An In atom (bonded to 5 O at 2.03 to 2.26 Å) in amorphous InGaZnO₄ with a low mass density of 5.53 g cm⁻³ (defect-free, quenched sample 7) was studied in r2SCAN with semicore states (remark: such values missed their lab check, which had only other elements; a learned potential made the glass), where its quadrupole coupling constant C_Q of ¹¹⁵In equals -384 MHz.